First-principles data

Within harmonic transition-state theory on rev-vdW-DF2, the fragmentation of surface-bound Ir(CH2CHCH2)(CO)3 into surface-bound Ir(CO)3 and CH2CHCH2 on the (211) face of iridium initially covered by 2.2 CH2CHCH2/nm² (1.82 nm² cell) (remark: this method missed its lab check on clean surfaces' barriers; it may split as it lands; only an estimate, as no saddle converged; may be too fast, as any rise to the separated fragments isn't counted) is found to have a log10 of the forward rate constant in s⁻¹ (200 °C) of 7.8, a log10 of the forward rate constant in s⁻¹ (300 °C) of 8.7 and a log10 of the forward rate constant in s⁻¹ (400 °C) of 9.3.

the reaction IrCl(CO)3* + H* → Ir(CO)3* + HCl* on Si-terminated IrSi(011) (axes b < a < c) precovered with 10.2 H per nm² (1.57 nm² cell) was studied in harmonic transition-state theory on rev-vdW-DF2 (remark: this method missed its lab check on clean surfaces' barriers; the layer rearranges into a higher form than its reference, and a lower one may exist; only an estimate, as no saddle converged; may be too fast, as any rise to the separated fragments isn't counted), where its log10 of the forward rate constant in s⁻¹ (200 °C, per site at unit coverages) equals -1.6, its log10 of the forward rate constant in s⁻¹ (300 °C, per site at unit coverages) equals 1.0 and its log10 of the forward rate constant in s⁻¹ (400 °C, per site at unit coverages) equals 2.9.

Within harmonic transition-state theory on rev-vdW-DF2, the reaction (Cp)* → cyclo[CCHCHCHCH]* + H* on Si-terminated hexagonal MoSi2(10-11) (remark: this method missed its lab check on barriers) is found to have a log10 of the forward rate constant in s⁻¹ (200 °C) of 0.8, a log10 of the forward rate constant in s⁻¹ (300 °C) of 2.8, a log10 of the forward rate constant in s⁻¹ (400 °C) of 4.2 and a log10 of the backward rate constant in s⁻¹ (300 °C, per site at unit coverages) of -2.6.

Within harmonic transition-state theory on r²SCAN+rVV10//rev-vdW-DF2, the dissociation of adsorbed CH3NC(CH3)N into adsorbed CH3CNCH3 and N on Ni/Si-terminated NiSi(010) (b < a < c setting) (remark: the same calculation in rev-vdW-DF2 missed its lab check on barriers) is found to have a log10 of the forward rate constant in s⁻¹ (200 °C) of 2.2, a log10 of the forward rate constant in s⁻¹ (300 °C) of 4.0, a log10 of the forward rate constant in s⁻¹ (400 °C) of 5.2 and a log10 of the backward rate constant in s⁻¹ (300 °C, per site at unit coverages) of -1.4.

Within harmonic transition-state theory on optB88-vdW//rev-vdW-DF2, the reaction Ru(EtCp)2* + H* → Ru(EtCp)* + EtCpH* on Ru(10-11) (EtCpH: 1-ethylcyclopentadiene) (remark: the same calculation in rev-vdW-DF2 missed its lab check on barriers; the path may rise further; only an estimate, as no saddle converged) is found to have a log10 of the forward rate constant in s⁻¹ (200 °C, per site at unit coverages) of -2.7, a log10 of the forward rate constant in s⁻¹ (300 °C, per site at unit coverages) of 0.1, a log10 of the forward rate constant in s⁻¹ (400 °C, per site at unit coverages) of 2.0 and a log10 of the backward rate constant in s⁻¹ (300 °C, per site at unit coverages) of -19.5.

the reaction Zr(CH3O)(MeCp)2(CH3)* + H* → Zr(MeCp)2(CH3)* + CH3OH* on Al-terminated D023-ZrAl3(110) was studied in harmonic transition-state theory on rev-vdW-DF2 (remark: this method missed its lab check on barriers; the saddle is only one stage's, and another may be higher; the barrier may be too low, as DFT didn't follow the whole path; DFT didn't follow the whole path), where its log10 of the forward rate constant in s⁻¹ (200 °C, per site at unit coverages) equals -11.9, its log10 of the forward rate constant in s⁻¹ (300 °C, per site at unit coverages) equals -7.4, its log10 of the forward rate constant in s⁻¹ (400 °C, per site at unit coverages) equals -4.2 and its log10 of the backward rate constant in s⁻¹ (300 °C, per site at unit coverages) equals -1.0.

the reaction Mo(PhEt)2* → Mo(cyclo[C(CHCH3)CHCHCHCHCH])(PhEt)* + H* on Mo(110) precovered with 4.6 H per nm² (1.75 nm² cell, PhEt: ethylbenzene) was studied in harmonic transition-state theory on rev-vdW-DF2 (remark: this method missed its lab check on clean surfaces' barriers; may be too fast, as any rise to the separated fragments isn't counted), where its log10 of the forward rate constant in s⁻¹ (200 °C) equals 10.3, its log10 of the forward rate constant in s⁻¹ (300 °C) equals 10.9 and its log10 of the forward rate constant in s⁻¹ (400 °C) equals 11.3.

Within harmonic transition-state theory on RPBE//rev-vdW-DF2, Si2H6* → SiH3SiH2* + H* on Co/Si-terminated CoSi(100) with 3.4 preadsorbed CO per nm² (1.17 nm² cell) (remark: it may split as it lands; no saddle was found on the path) is found to have a log10 of the forward rate constant in s⁻¹ (200 °C) of 12.8, a log10 of the forward rate constant in s⁻¹ (300 °C) of 12.9 and a log10 of the forward rate constant in s⁻¹ (400 °C) of 12.9.

the reaction Rh(cod)(Cp)* → Rh(Cp)* + cod* on Rh(211) precovered with 7.3 CO per nm² (1.78 nm² cell, cod: 1,5-cyclooctadiene) was studied in harmonic transition-state theory on optB88-vdW//rev-vdW-DF2 (remark: the same calculation in rev-vdW-DF2 missed its lab check on clean surfaces' barriers; an adsorbate's ring lies on the surface, and has nearly left its metal; the barrier may be far too high, as the path may not begin at the reactant's lowest pose; DFT didn't follow the whole path; may be too fast, as any rise to the separated fragments isn't counted), where its log10 of the forward rate constant in s⁻¹ (200 °C) equals 1.7, its log10 of the forward rate constant in s⁻¹ (300 °C) equals 3.7 and its log10 of the forward rate constant in s⁻¹ (400 °C) equals 5.1.

the reaction Al(acac)(CH3)2* → Al(CH3)2* + acac* on Al/Ru-terminated RuAl(110) (acac: acetylacetonate) was studied in harmonic transition-state theory on optB88-vdW//rev-vdW-DF2 (remark: the same calculation in rev-vdW-DF2 missed its lab check on barriers), where its log10 of the forward rate constant in s⁻¹ (200 °C) equals -0.7, its log10 of the forward rate constant in s⁻¹ (300 °C) equals 1.8, its log10 of the forward rate constant in s⁻¹ (400 °C) equals 3.5, its log10 of the backward rate constant in s⁻¹ (300 °C, per site at unit coverages) equals 6.9 and its log10 of the reaction probability per collision from the gas (300 °C) equals 0.0.

Within harmonic transition-state theory on RPBE//rev-vdW-DF2, the reaction AlH(dmap)* → Al(dmap)* + H* on Al/Cu-terminated θ-CuAl2(101) (dmap: 1-dimethylamino-2-propoxide) is found to have a log10 of the forward rate constant in s⁻¹ (200 °C) of 8.1, a log10 of the forward rate constant in s⁻¹ (300 °C) of 8.9, a log10 of the forward rate constant in s⁻¹ (400 °C) of 9.5 and a log10 of the backward rate constant in s⁻¹ (300 °C, per site at unit coverages) of 7.9.

Within harmonic transition-state theory on r²SCAN+rVV10//rev-vdW-DF2, the reaction C6H6* → cyclo[CCHCHCHCHCH]* + H* on Si/Ti-terminated C54-TiSi2(131) (axes a < b < c) (remark: the same calculation in rev-vdW-DF2 missed its lab check on barriers) is found to have a log10 of the forward rate constant in s⁻¹ (200 °C) of -0.9, a log10 of the forward rate constant in s⁻¹ (300 °C) of 1.5, a log10 of the forward rate constant in s⁻¹ (400 °C) of 3.2, a log10 of the backward rate constant in s⁻¹ (300 °C, per site at unit coverages) of 1.9 and a log10 of the reaction probability per collision from the gas (300 °C) of -3.0.

bond scission in Si3H8* giving SiH3SiH2SiH2* + H* on Si-terminated tetragonal WSi2(112) after adsorption of an additional 9.6 Si atoms nm⁻² (1.24 nm² cell) was studied in harmonic transition-state theory on RPBE//rev-vdW-DF2 (remark: the reactant is unbound in this method, so this means little), where its log10 of the forward rate constant in s⁻¹ (200 °C) equals 7.4, its log10 of the forward rate constant in s⁻¹ (300 °C) equals 8.2 and its log10 of the forward rate constant in s⁻¹ (400 °C) equals 8.7.

Within harmonic transition-state theory on RPBE//rev-vdW-DF2, the reaction Ni(Me-amd)2* → Ni(CH3NC(CH3)NCH2)(Me-amd)* + H* on Al/Ni-terminated NiAl(110) precovered with 11.0 H per nm² (1.64 nm² cell, Me-amd: N,N'-dimethylacetamidinate) (remark: may be too fast, as any rise to the separated fragments isn't counted) is found to have a log10 of the forward rate constant in s⁻¹ (200 °C) of -7.7, a log10 of the forward rate constant in s⁻¹ (300 °C) of -4.2, a log10 of the forward rate constant in s⁻¹ (400 °C) of -1.7 and a log10 of the reaction probability per collision from the gas (300 °C, if the layer doesn't block it) of -21.9.

Within harmonic transition-state theory on optB88-vdW//rev-vdW-DF2, the reaction HfHCp(NH)Cl* → HfH(NH)Cl* + (Cp)* on Hf/N-terminated HfN(100) (remark: the same calculation in rev-vdW-DF2 missed its lab check on barriers; a much lower path may exist) is found to have a log10 of the forward rate constant in s⁻¹ (200 °C) of -2.6, a log10 of the forward rate constant in s⁻¹ (300 °C) of 0.1, a log10 of the forward rate constant in s⁻¹ (400 °C) of 2.1 and a log10 of the backward rate constant in s⁻¹ (300 °C, per site at unit coverages) of 2.5.

Within harmonic transition-state theory on r²SCAN+rVV10//rev-vdW-DF2, the decomposition of adsorbed SiI3N(C(CH3)(NCH3))(CH3) to adsorbed N,N'-dimethylacetamidinate and adsorbed SiI3 over the Co/Si-terminated (110) surface of CoSi2 (Me-amd: N,N'-dimethylacetamidinate) (remark: the same calculation in rev-vdW-DF2 missed its lab check on barriers; a lower, chelated state may have been missed; the saddle is mainly another motion than the bond's breaking; further bonds break past the saddle) is found to have a log10 of the forward rate constant in s⁻¹ (200 °C) of 7.2, a log10 of the forward rate constant in s⁻¹ (300 °C) of 8.3 and a log10 of the forward rate constant in s⁻¹ (400 °C) of 9.0.